Computed values

Task: estimate the r2SCAN result for MgSnPbTe3 (space group Imm2, no. 44) (remark: doubtful: the gap is so narrow that the bands may be inverted).
Answer: orientationally averaged effective hole mass (harmonic average) 0.137 m₀

Q: What does LDA+SOC give for NaNbS2 (space group P-6m2) (-3% biaxial strain in the (0001) plane, other dimensions held) (remark: doubtful)?
A: The orientationally averaged effective hole mass (harmonic average) is 0.553 m₀.

Task: estimate the WC result for Al2GaSb3 (space group P3m1, no. 156).
Answer: orientationally averaged effective hole mass (harmonic average) 0.104 m₀

Q: What does LDA give for C4H5N3Te (space group P-1, no. 2)?
A: The orientationally averaged effective hole mass (harmonic average) is 2.560 m₀.

Q: What does LDA give for rock-salt NaCl (space group Fm-3m) (+0.75% biaxial strain in the (110) plane)?
A: The orientationally averaged effective hole mass (harmonic average) is 1.234 m₀, the total energy per atom referenced to zero strain is 0.440 meV per atom and the average in-plane normal stress (+ tensile, − compressive) is 0.447 GPa.

Q: What does GAM give for Xe (xenon) (space group Fm-3m, no. 225) (at p = 8 GPa)?
A: The orientationally averaged effective hole mass (harmonic average) is 0.700 m₀.

Task: estimate the r2SCAN result for RbIF6 (space group R-3m).
Answer: orientationally averaged effective hole mass (harmonic average) 3.511 m₀ and median of the optical transition energies 8.505 eV

Q: What does HSE06 give for AlAuSTe (space group I2_12_12_1, no. 24) (remark: doubtful)?
A: The orientationally averaged effective hole mass (harmonic average) is 0.301 m₀.

Task: estimate the HSE06 result for MgSiO3 post-perovskite (space group Cmcm) (+2.4% uniaxial strain along [100], other dimensions held) (remark: doubtful).
Answer: orientationally averaged effective hole mass (harmonic average) 1.167 m₀

Task: estimate the r2SCAN result for GaIn2BNP3 (space group P1, no. 1) ((010)-plane biaxial strain: +1%).
Answer: orientationally averaged effective hole mass (harmonic average) 0.177 m₀, total energy per atom referenced to zero strain 2.114 meV per atom and average in-plane normal stress (+ tensile, − compressive) 2.002 GPa

Task: estimate the PBEsol result for PbNb2O6 (lead niobate) (space group Pmma, no. 51).
Answer: orientationally averaged effective hole mass (harmonic average) 1.353 m₀ and median of the optical transition energies 5.118 eV

Task: estimate the r2SCAN+D3(BJ) result for SrBi2O4 (space group C2/m) (-3% biaxial strain in the (100) plane, other dimensions held) (remark: doubtful).
Answer: orientationally averaged effective hole mass (harmonic average) 1.347 m₀

Task: estimate the HSE06+D3(BJ) result for C4H4GaI3N2 (space group P-1, no. 2) ((001)-plane biaxial strain: +0.8%) (remark: doubtful).
Answer: orientationally averaged effective hole mass (harmonic average) 1.986 m₀

Q: What does mBJ give for HfMgSi2O7 (space group C2, no. 5) (remark: doubtful)?
A: The orientationally averaged effective hole mass (harmonic average) is 3.211 m₀.

Task: estimate the GAM result for Zn3Cd4MgS8 (space group P3m1, no. 156).
Answer: orientationally averaged effective hole mass (harmonic average) 0.622 m₀

Task: estimate the PBEsol result for AgNa2KO2 (space group I4/mmm, no. 139) (remark: doubtful).
Answer: orientationally averaged effective hole mass (harmonic average) 2.199 m₀